Relaxed structures from a DFT study of a neutral Si atom on Sb's site in clean GaSb(110)

They can include metastable forms and reference structures, such as a clean host or a free molecule. Learned potentials proposed many of the starting structures, and made any amorphous part.

A slab (Ga54H12Sb53Si, net moment 1 μB), relaxed in r2SCAN+rVV10 with the first 24 atoms held:
120
Lattice="12.9505 0 0 0 12.2098 0 0 0 32.5" pbc="T T F"
H 2.158 3.586 6
H 6.475 3.586 6
H 10.792 3.586 6
H 2.158 9.691 6
H 6.475 9.691 6
H 10.792 9.691 6
H 0 0.906 6.122
H 4.317 0.906 6.122
H 8.634 0.906 6.122
H 0 7.011 6.122
H 4.317 7.011 6.122
H 8.634 7.011 6.122
Ga 0 0 7.404
Ga 4.317 0 7.404
Ga 8.634 0 7.404
Sb 2.158 4.579 7.404
Sb 6.475 4.579 7.404
Sb 10.792 4.579 7.404
Ga 0 6.105 7.404
Ga 4.317 6.105 7.404
Ga 8.634 6.105 7.404
Sb 2.158 10.684 7.404
Sb 6.475 10.684 7.404
Sb 10.792 10.684 7.404
Ga 2.158 2.964 9.505
Ga 6.475 2.965 9.507
Ga 10.792 2.965 9.507
Ga 2.159 9.07 9.507
Ga 6.476 9.07 9.507
Ga 10.792 9.07 9.507
Sb 0 1.44 9.584
Sb 4.317 1.44 9.584
Sb 8.634 1.441 9.584
Sb 0 7.546 9.583
Sb 4.317 7.546 9.583
Sb 8.634 7.545 9.584
Sb 2.158 4.486 11.677
Sb 6.475 4.484 11.683
Sb 10.792 4.484 11.682
Ga -0.001 6.01 11.723
Ga 4.317 6.01 11.723
Ga 8.634 6.01 11.724
Sb 2.158 10.59 11.682
Sb 6.476 10.59 11.682
Sb 10.791 10.59 11.682
Ga -0.001 12.115 11.723
Ga 4.318 12.115 11.723
Ga 8.634 12.116 11.723
Ga 2.158 2.96 13.84
Ga 2.158 9.067 13.848
Ga 6.476 9.066 13.849
Ga 10.791 9.066 13.849
Sb -0.001 1.434 13.869
Sb 4.317 1.434 13.868
Sb 8.634 1.435 13.869
Ga 6.475 2.962 13.851
Ga 10.792 2.962 13.851
Sb -0.001 7.541 13.868
Sb 4.317 7.541 13.868
Sb 8.634 7.539 13.87
Sb 2.158 4.485 16.002
Sb 6.475 4.483 16.019
Sb 10.793 4.484 16.019
Ga 0 6.011 16.017
Ga 4.317 6.01 16.017
Ga 8.634 6.009 16.021
Sb 2.158 10.588 16.016
Sb 6.476 10.586 16.017
Sb 10.791 10.586 16.017
Ga 4.318 12.112 16.017
Ga 8.633 12.114 16.019
Ga 12.949 12.112 16.018
Sb 0.001 1.434 18.165
Sb 4.316 1.434 18.165
Sb 8.633 1.44 18.165
Ga 2.159 2.962 18.165
Ga 6.473 2.964 18.19
Ga 10.794 2.964 18.19
Sb 0.001 7.541 18.168
Sb 4.316 7.541 18.168
Sb 8.633 7.541 18.171
Ga 2.158 9.069 18.187
Ga 6.475 9.068 18.19
Ga 10.792 9.068 18.19
Sb 2.159 4.463 20.339
Ga 0.008 6.006 20.313
Ga 4.309 6.006 20.313
Ga 8.634 6.007 20.318
Ga 0.003 12.118 20.318
Ga 4.314 12.118 20.318
Ga 8.634 12.124 20.314
Sb 6.472 4.477 20.365
Sb 10.795 4.477 20.365
Sb 2.159 10.578 20.363
Sb 6.476 10.587 20.361
Sb 10.792 10.587 20.361
Sb 0.007 1.462 22.473
Sb 4.309 1.462 22.473
Sb 8.633 1.464 22.473
Sb 4.323 7.56 22.469
Sb 8.634 7.566 22.471
Sb 12.944 7.56 22.468
Ga 2.158 3.015 22.594
Ga 6.469 3 22.585
Ga 10.798 2.999 22.585
Ga 2.158 9.093 22.58
Ga 6.477 9.11 22.579
Ga 10.79 9.11 22.579
Ga 0.005 5.551 24.16
Ga 4.314 5.551 24.16
Ga 8.634 5.574 24.172
Ga 0.001 11.666 24.153
Ga 4.317 11.666 24.153
Ga 8.634 11.67 24.157
Si 2.159 4.551 24.451
Sb 6.472 4.277 24.938
Sb 10.797 4.277 24.938
Sb 2.159 10.38 24.923
Sb 6.476 10.386 24.926
Sb 10.792 10.386 24.927

A slab (Ga54H12Sb53Si, net moment 0.3 μB), relaxed in r2SCAN+rVV10 with the first 24 atoms held:
120
Lattice="12.9505 0 0 0 12.2098 0 0 0 32.5" pbc="T T F"
H 2.158 3.586 6
H 6.475 3.586 6
H 10.792 3.586 6
H 2.158 9.691 6
H 6.475 9.691 6
H 10.792 9.691 6
H 0 0.906 6.122
H 4.317 0.906 6.122
H 8.634 0.906 6.122
H 0 7.011 6.122
H 4.317 7.011 6.122
H 8.634 7.011 6.122
Ga 0 0 7.404
Ga 4.317 0 7.404
Ga 8.634 0 7.404
Sb 2.158 4.579 7.404
Sb 6.475 4.579 7.404
Sb 10.792 4.579 7.404
Ga 0 6.105 7.404
Ga 4.317 6.105 7.404
Ga 8.634 6.105 7.404
Sb 2.158 10.684 7.404
Sb 6.475 10.684 7.404
Sb 10.792 10.684 7.404
Ga 2.159 2.968 9.509
Ga 6.475 2.967 9.508
Ga 10.792 2.967 9.508
Ga 2.159 9.071 9.508
Ga 6.475 9.071 9.508
Ga 10.792 9.072 9.508
Sb 0 1.441 9.583
Sb 4.317 1.441 9.582
Sb 8.633 1.441 9.583
Sb 0 7.546 9.582
Sb 4.317 7.545 9.585
Sb 8.634 7.546 9.582
Sb 2.159 4.489 11.68
Sb 6.476 4.489 11.68
Sb 10.793 4.487 11.681
Ga 0 6.016 11.726
Ga 4.318 6.017 11.732
Ga 8.635 6.016 11.726
Sb 2.159 10.591 11.679
Sb 6.476 10.591 11.679
Sb 10.793 10.593 11.681
Ga 0.001 12.12 11.726
Ga 4.318 12.119 11.724
Ga 8.634 12.12 11.727
Sb 0.002 1.44 13.868
Sb 4.318 1.441 13.864
Sb 8.634 1.44 13.869
Ga 2.16 2.971 13.852
Ga 6.477 2.971 13.852
Ga 10.794 2.969 13.854
Sb -0.001 7.545 13.868
Sb 4.318 7.544 13.877
Sb 8.636 7.545 13.868
Ga 2.161 9.073 13.852
Ga 6.477 9.074 13.852
Ga 10.794 9.079 13.855
Sb 2.162 4.494 16.013
Sb 6.476 4.493 16.013
Sb 10.794 4.488 16.019
Ga 0.003 6.021 16.026
Ga 4.32 6.027 16.045
Ga 8.637 6.021 16.027
Sb 2.161 10.595 16.013
Sb 6.478 10.595 16.013
Sb 10.794 10.602 16.019
Ga 0.007 12.129 16.029
Ga 4.32 12.124 16.02
Ga 8.633 12.129 16.03
Sb 4.321 1.449 18.159
Sb 0.016 1.45 18.172
Sb 8.625 1.45 18.172
Ga 2.173 2.994 18.202
Ga 6.47 2.994 18.202
Ga 10.797 2.968 18.199
Sb 4.321 7.543 18.195
Sb 0.009 7.556 18.166
Sb 8.632 7.556 18.166
Ga 2.175 9.088 18.197
Ga 6.469 9.088 18.198
Ga 10.797 9.082 18.196
Sb 2.202 4.528 20.349
Sb 6.444 4.528 20.35
Ga 0.017 6.021 20.322
Ga 8.633 6.021 20.323
Ga 0.028 12.125 20.327
Ga 4.325 12.124 20.309
Ga 8.622 12.125 20.327
Sb 10.798 4.492 20.354
Sb 2.175 10.572 20.377
Sb 6.47 10.572 20.378
Sb 10.798 10.608 20.353
Ga 4.325 6.158 20.473
Sb 4.326 1.484 22.448
Sb 0.044 7.607 22.44
Si 4.324 7.609 22.406
Sb 8.606 7.606 22.441
Sb 0.025 1.488 22.463
Sb 8.627 1.488 22.463
Ga 2.18 3.049 22.573
Ga 6.475 3.049 22.573
Ga 10.802 3.012 22.582
Ga 2.341 8.988 22.554
Ga 6.313 8.986 22.556
Ga 10.802 9.109 22.566
Ga 4.333 5.805 23.97
Ga 0.027 5.593 24.114
Ga 8.635 5.592 24.114
Ga 0.035 11.658 24.112
Ga 4.329 11.672 24.12
Ga 8.624 11.658 24.112
Sb 10.805 4.331 24.895
Sb 2.248 4.412 24.851
Sb 6.412 4.412 24.851
Sb 2.185 10.366 24.859
Sb 6.471 10.366 24.859
Sb 10.803 10.416 24.888

A slab (Ga54H12Sb53Si, net moment 0.5 μB), relaxed in r2SCAN+rVV10 with the first 24 atoms held:
120
Lattice="12.9505 0 0 0 12.2098 0 0 0 32.5" pbc="T T F"
H 2.158 3.586 6
H 6.475 3.586 6
H 10.792 3.586 6
H 2.158 9.691 6
H 6.475 9.691 6
H 10.792 9.691 6
H 0 0.906 6.122
H 4.317 0.906 6.122
H 8.634 0.906 6.122
H 0 7.011 6.122
H 4.317 7.011 6.122
H 8.634 7.011 6.122
Ga 0 0 7.404
Ga 4.317 0 7.404
Ga 8.634 0 7.404
Sb 2.158 4.579 7.404
Sb 6.475 4.579 7.404
Sb 10.792 4.579 7.404
Ga 0 6.105 7.404
Ga 4.317 6.105 7.404
Ga 8.634 6.105 7.404
Sb 2.158 10.684 7.404
Sb 6.475 10.684 7.404
Sb 10.792 10.684 7.404
Ga 2.159 2.968 9.509
Ga 6.475 2.968 9.509
Ga 10.792 2.967 9.509
Ga 2.159 9.072 9.508
Ga 6.475 9.072 9.508
Ga 10.792 9.072 9.509
Sb 0 1.442 9.583
Sb 4.317 1.442 9.582
Sb 8.633 1.441 9.583
Sb 0 7.546 9.582
Sb 4.317 7.545 9.585
Sb 8.634 7.546 9.582
Sb 2.158 4.489 11.681
Sb 6.476 4.489 11.681
Sb 10.792 4.487 11.682
Ga -0.001 6.016 11.726
Ga 4.317 6.017 11.731
Ga 8.635 6.016 11.726
Sb 2.159 10.592 11.68
Sb 6.475 10.592 11.68
Sb 10.792 10.594 11.681
Ga 0.001 12.12 11.726
Ga 4.317 12.12 11.724
Ga 8.634 12.121 11.726
Sb 0.001 1.442 13.868
Sb 4.317 1.442 13.865
Sb 8.633 1.442 13.869
Ga 2.159 2.972 13.853
Ga 6.476 2.972 13.853
Ga 10.793 2.971 13.856
Sb 4.317 7.545 13.877
Sb 8.636 7.547 13.868
Sb 12.949 7.546 13.868
Ga 2.159 9.075 13.854
Ga 6.476 9.075 13.854
Ga 10.793 9.079 13.856
Sb 2.16 4.496 16.014
Sb 6.475 4.496 16.014
Sb 10.793 4.489 16.022
Ga 0 6.023 16.027
Ga 4.318 6.028 16.044
Ga 8.635 6.023 16.027
Sb 2.159 10.597 16.015
Sb 6.475 10.597 16.015
Sb 10.793 10.603 16.02
Ga 0.005 12.13 16.028
Ga 4.318 12.127 16.021
Ga 8.631 12.13 16.028
Sb 0.013 1.453 18.172
Sb 4.318 1.452 18.159
Sb 8.622 1.453 18.172
Ga 2.17 2.997 18.204
Ga 6.466 2.997 18.204
Ga 10.793 2.97 18.202
Sb 4.318 7.546 18.196
Sb 0.006 7.559 18.166
Sb 8.629 7.559 18.166
Ga 2.171 9.091 18.201
Ga 6.465 9.091 18.201
Ga 10.793 9.084 18.198
Ga 0.011 6.023 20.321
Ga 8.627 6.023 20.321
Ga 0.022 12.129 20.326
Ga 4.319 12.126 20.309
Ga 8.616 12.129 20.326
Sb 2.198 4.53 20.352
Sb 6.438 4.53 20.352
Sb 10.794 4.494 20.358
Sb 2.17 10.575 20.382
Sb 6.467 10.575 20.382
Sb 10.794 10.612 20.355
Ga 4.319 6.162 20.473
Sb 0.037 7.61 22.439
Si 4.319 7.615 22.407
Sb 8.601 7.61 22.439
Sb 0.018 1.489 22.465
Sb 4.319 1.485 22.451
Sb 8.62 1.489 22.465
Ga 2.172 3.05 22.576
Ga 6.466 3.05 22.576
Ga 10.794 3.014 22.587
Ga 2.331 8.99 22.56
Ga 6.307 8.99 22.561
Ga 10.794 9.111 22.566
Ga 4.321 5.808 23.966
Ga 0.012 5.597 24.114
Ga 8.629 5.597 24.114
Ga 0.026 11.661 24.114
Ga 4.319 11.672 24.121
Ga 8.614 11.661 24.114
Sb 2.237 4.42 24.85
Sb 10.795 4.333 24.902
Sb 6.403 4.42 24.85
Sb 2.176 10.369 24.864
Sb 6.463 10.37 24.864
Sb 10.795 10.417 24.889

A slab (Ga54H12Sb53Si), relaxed in r2SCAN+rVV10 with the first 24 atoms held:
120
Lattice="12.9505 0 0 0 12.2098 0 0 0 32.5" pbc="T T F"
H 2.158 3.586 6
H 6.475 3.586 6
H 10.792 3.586 6
H 2.158 9.691 6
H 6.475 9.691 6
H 10.792 9.691 6
H 0 0.906 6.122
H 4.317 0.906 6.122
H 8.634 0.906 6.122
H 0 7.011 6.122
H 4.317 7.011 6.122
H 8.634 7.011 6.122
Ga 0 0 7.404
Ga 4.317 0 7.404
Ga 8.634 0 7.404
Sb 2.158 4.579 7.404
Sb 6.475 4.579 7.404
Sb 10.792 4.579 7.404
Ga 0 6.105 7.404
Ga 4.317 6.105 7.404
Ga 8.634 6.105 7.404
Sb 2.158 10.684 7.404
Sb 6.475 10.684 7.404
Sb 10.792 10.684 7.404
Ga 2.159 2.97 9.514
Ga 6.476 2.969 9.51
Ga 10.792 2.969 9.51
Ga 2.159 9.072 9.508
Ga 6.475 9.072 9.509
Ga 10.793 9.072 9.509
Sb 0 1.443 9.582
Sb 4.317 1.443 9.582
Sb 8.634 1.442 9.582
Sb 0 7.545 9.583
Sb 4.317 7.545 9.583
Sb 8.634 7.547 9.582
Sb 2.159 4.486 11.692
Sb 6.477 4.488 11.683
Sb 10.791 4.488 11.683
Ga 0.001 6.015 11.727
Ga 4.317 6.015 11.727
Ga 8.634 6.02 11.727
Sb 2.159 10.594 11.678
Sb 6.475 10.593 11.681
Sb 10.793 10.593 11.681
Ga 0.001 12.122 11.725
Ga 4.317 12.122 11.725
Ga 8.634 12.12 11.725
Sb 0.002 1.442 13.866
Sb 4.316 1.442 13.866
Sb 8.634 1.436 13.87
Ga 2.16 2.976 13.876
Ga 6.477 2.97 13.857
Ga 10.793 2.97 13.857
Sb 0.002 7.546 13.867
Sb 4.316 7.546 13.867
Sb 8.634 7.552 13.87
Ga 2.16 9.078 13.852
Ga 6.472 9.08 13.857
Ga 10.798 9.08 13.857
Sb 6.47 4.493 16.017
Sb 10.8 4.494 16.017
Ga 0.017 6.022 16.024
Ga 4.304 6.022 16.024
Ga 8.636 6.014 16.017
Sb 2.16 10.601 16.014
Sb 6.463 10.6 16.023
Sb 10.807 10.6 16.023
Ga 0.012 12.145 16.035
Ga 4.309 12.145 16.034
Ga 8.636 12.116 16.026
Sb 2.16 4.475 16.055
Sb 0.041 1.489 18.161
Sb 4.281 1.489 18.162
Sb 8.636 1.458 18.153
Ga 6.469 2.977 18.201
Ga 10.805 2.977 18.201
Sb 0.014 7.526 18.183
Sb 4.307 7.526 18.183
Sb 8.636 7.556 18.152
Ga 2.162 9.072 18.183
Ga 6.462 9.065 18.19
Ga 10.812 9.065 18.191
Ga 2.162 3.108 18.36
Si 2.162 4.513 20.323
Sb 6.442 4.524 20.341
Sb 10.833 4.525 20.34
Ga 0.182 5.911 20.295
Ga 4.144 5.91 20.295
Ga 8.638 6.022 20.301
Sb 2.162 10.604 20.341
Sb 6.474 10.602 20.338
Sb 10.801 10.602 20.338
Ga 8.638 12.134 20.299
Ga 0.004 12.15 20.297
Ga 4.323 12.15 20.297
Sb 0.046 1.533 22.413
Sb 4.281 1.533 22.413
Sb 8.639 1.495 22.434
Ga 2.164 3.181 22.352
Sb 0.02 7.566 22.395
Sb 4.307 7.566 22.395
Sb 8.639 7.593 22.44
Ga 6.472 3.026 22.546
Ga 10.808 3.026 22.546
Ga 2.164 9.122 22.57
Ga 6.462 9.113 22.552
Ga 10.817 9.113 22.552
Ga 0.019 5.6 24.116
Ga 4.313 5.6 24.116
Ga 8.641 5.588 24.126
Ga 0.024 11.741 24.096
Ga 4.307 11.741 24.095
Ga 8.641 11.693 24.105
Sb 2.165 4.272 24.816
Sb 6.476 4.315 24.886
Sb 10.805 4.315 24.886
Sb 2.165 10.445 24.886
Sb 6.459 10.44 24.866
Sb 10.821 10.44 24.867

A slab (Ga54H12Sb53Si), relaxed in r2SCAN+rVV10 with the first 24 atoms held:
120
Lattice="12.9505 0 0 0 12.2098 0 0 0 32.5" pbc="T T F"
H 2.158 3.586 6
H 6.475 3.586 6
H 10.792 3.586 6
H 2.158 9.691 6
H 6.475 9.691 6
H 10.792 9.691 6
H 0 0.906 6.122
H 4.317 0.906 6.122
H 8.634 0.906 6.122
H 0 7.011 6.122
H 4.317 7.011 6.122
H 8.634 7.011 6.122
Ga 0 0 7.404
Ga 4.317 0 7.404
Ga 8.634 0 7.404
Sb 2.158 4.579 7.404
Sb 6.475 4.579 7.404
Sb 10.792 4.579 7.404
Ga 0 6.105 7.404
Ga 4.317 6.105 7.404
Ga 8.634 6.105 7.404
Sb 2.158 10.684 7.404
Sb 6.475 10.684 7.404
Sb 10.792 10.684 7.404
Ga 2.159 2.969 9.509
Ga 6.475 2.969 9.509
Ga 10.792 2.968 9.509
Ga 2.16 9.072 9.509
Ga 6.474 9.072 9.509
Ga 10.792 9.075 9.511
Sb 0.001 1.442 9.582
Sb 4.317 1.443 9.58
Sb 8.633 1.442 9.582
Sb -0.001 7.546 9.583
Sb 4.317 7.543 9.589
Sb 8.635 7.546 9.583
Sb 2.161 4.49 11.68
Sb 6.474 4.49 11.68
Sb 10.793 4.483 11.683
Ga 0.001 6.016 11.727
Ga 4.318 6.022 11.745
Ga 8.635 6.016 11.727
Sb 2.161 10.593 11.68
Sb 6.475 10.592 11.68
Sb 10.793 10.599 11.682
Ga 0.007 12.125 11.726
Ga 4.319 12.123 11.723
Ga 8.63 12.125 11.727
Ga 10.795 9.07 13.847
Sb 0.015 1.443 13.872
Sb 4.318 1.444 13.863
Sb 8.621 1.443 13.872
Ga 2.171 2.989 13.864
Ga 6.468 2.99 13.865
Ga 10.795 2.959 13.855
Sb 0.008 7.549 13.866
Sb 4.318 7.531 13.901
Sb 8.628 7.549 13.866
Ga 2.176 9.078 13.854
Ga 6.463 9.078 13.854
Sb 2.201 4.535 16.011
Sb 6.438 4.535 16.012
Sb 10.795 4.501 16.002
Ga 0.014 6.019 16.023
Ga 8.628 6.019 16.023
Sb 2.174 10.566 16.038
Sb 6.464 10.566 16.038
Sb 10.795 10.6 16.004
Ga 0.023 12.107 16.016
Ga 4.321 12.113 16.007
Ga 8.618 12.106 16.016
Ga 4.321 6.157 16.183
Sb 0.012 1.458 18.138
Sb 4.321 1.457 18.14
Sb 8.631 1.458 18.138
Sb 0.042 7.585 18.14
Si 4.32 7.561 18.138
Sb 8.6 7.584 18.14
Ga 2.167 3 18.169
Ga 6.479 2.999 18.169
Ga 10.798 2.979 18.17
Ga 2.343 8.957 18.172
Ga 6.302 8.956 18.173
Ga 10.798 9.072 18.172
Ga 4.325 6.166 20.107
Sb 2.203 4.543 20.314
Sb 6.443 4.543 20.314
Sb 10.799 4.508 20.327
Ga 0.017 6.036 20.273
Ga 8.633 6.035 20.273
Sb 2.178 10.574 20.293
Sb 6.469 10.574 20.293
Sb 10.799 10.608 20.327
Ga 0.027 12.123 20.275
Ga 4.325 12.129 20.289
Ga 8.623 12.123 20.275
Sb 0.025 1.495 22.41
Sb 4.325 1.496 22.423
Sb 8.626 1.495 22.41
Sb 0.014 7.601 22.423
Sb 4.325 7.592 22.369
Sb 8.636 7.601 22.423
Ga 10.801 3.019 22.538
Ga 2.179 3.056 22.528
Ga 6.474 3.056 22.528
Ga 2.181 9.145 22.542
Ga 6.471 9.146 22.542
Ga 10.801 9.135 22.551
Ga 0.01 5.601 24.107
Ga 4.329 5.618 24.078
Ga 8.645 5.602 24.108
Ga 0.019 11.715 24.11
Ga 4.327 11.714 24.119
Ga 8.637 11.715 24.11
Sb 2.177 4.332 24.873
Sb 6.477 4.331 24.873
Sb 10.802 4.312 24.874
Sb 2.17 10.428 24.885
Sb 6.484 10.428 24.885
Sb 10.802 10.442 24.88

A slab (Ga54H12Sb53Si), relaxed in r2SCAN+rVV10 with the first 24 atoms held:
120
Lattice="12.9505 0 0 0 12.2098 0 0 0 32.5" pbc="T T F"
H 2.158 3.586 6
H 6.475 3.586 6
H 10.792 3.586 6
H 2.158 9.691 6
H 6.475 9.691 6
H 10.792 9.691 6
H 0 0.906 6.122
H 4.317 0.906 6.122
H 8.634 0.906 6.122
H 0 7.011 6.122
H 4.317 7.011 6.122
H 8.634 7.011 6.122
Ga 0 0 7.404
Ga 4.317 0 7.404
Ga 8.634 0 7.404
Sb 2.158 4.579 7.404
Sb 6.475 4.579 7.404
Sb 10.792 4.579 7.404
Ga 0 6.105 7.404
Ga 4.317 6.105 7.404
Ga 8.634 6.105 7.404
Sb 2.158 10.684 7.404
Sb 6.475 10.684 7.404
Sb 10.792 10.684 7.404
Ga 2.168 2.983 9.519
Ga 6.468 2.983 9.519
Ga 10.792 2.958 9.506
Ga 2.177 9.07 9.505
Ga 6.458 9.069 9.505
Ga 10.792 9.064 9.502
Sb 0.011 1.441 9.585
Sb 4.317 1.442 9.58
Sb 8.622 1.44 9.586
Sb 0.007 7.547 9.58
Sb 4.317 7.521 9.604
Sb 8.626 7.547 9.581
Sb 2.199 4.527 11.674
Sb 6.435 4.528 11.674
Sb 10.793 4.494 11.665
Ga 0.012 6.013 11.721
Ga 8.626 6.013 11.722
Sb 2.173 10.557 11.698
Sb 6.462 10.556 11.698
Sb 10.793 10.595 11.666
Ga 0.023 12.099 11.713
Ga 4.32 12.105 11.708
Ga 8.614 12.099 11.715
Ga 4.318 6.149 11.878
Sb 0.011 1.446 13.839
Sb 4.319 1.446 13.842
Sb 8.627 1.446 13.84
Ga 2.165 2.99 13.826
Ga 6.475 2.99 13.825
Ga 10.796 2.966 13.825
Si 4.317 7.545 13.837
Sb 0.04 7.574 13.84
Sb 8.596 7.576 13.84
Ga 2.342 8.944 13.825
Ga 6.295 8.945 13.826
Ga 10.796 9.061 13.826
Ga 4.322 6.16 15.808
Sb 2.174 10.57 15.942
Sb 6.463 10.57 15.943
Sb 2.2 4.539 15.97
Sb 6.441 4.539 15.969
Sb 10.797 4.505 15.979
Ga 0.014 6.027 15.973
Ga 8.631 6.027 15.972
Sb 10.795 10.606 15.977
Ga 0.024 12.113 15.978
Ga 4.32 12.12 15.989
Ga 8.618 12.112 15.977
Sb 0.019 1.464 18.109
Sb 4.321 1.465 18.121
Sb 8.624 1.464 18.107
Ga 2.174 3.013 18.132
Ga 6.471 3.012 18.131
Ga 10.798 2.98 18.141
Sb 0.012 7.57 18.117
Sb 4.321 7.552 18.077
Sb 8.632 7.569 18.117
Ga 2.179 9.101 18.142
Ga 6.466 9.1 18.142
Ga 10.798 9.093 18.15
Ga 4.324 6.058 20.248
Sb 2.167 4.515 20.313
Sb 6.479 4.514 20.311
Sb 10.798 4.506 20.309
Ga 0.006 6.05 20.271
Ga 8.641 6.049 20.271
Sb 2.166 10.618 20.311
Sb 6.48 10.619 20.311
Sb 10.799 10.626 20.309
Ga 0.013 12.161 20.271
Ga 4.324 12.16 20.279
Ga 8.636 12.162 20.269
Sb 0.008 1.507 22.421
Sb 4.323 1.508 22.427
Sb 8.638 1.507 22.42
Sb 0.005 7.613 22.418
Sb 4.324 7.612 22.403
Sb 8.641 7.613 22.416
Ga 10.798 3.048 22.54
Ga 2.166 3.053 22.542
Ga 6.482 3.053 22.54
Ga 2.166 9.155 22.537
Ga 6.481 9.156 22.537
Ga 10.798 9.159 22.536
Ga 0.007 5.62 24.113
Ga 4.326 5.621 24.101
Ga 8.646 5.621 24.112
Ga 0.009 11.72 24.113
Ga 4.325 11.72 24.117
Ga 8.642 11.721 24.114
Sb 2.168 4.342 24.882
Sb 6.484 4.344 24.879
Sb 10.8 4.335 24.882
Sb 2.166 10.437 24.883
Sb 6.483 10.438 24.882
Sb 10.8 10.439 24.883
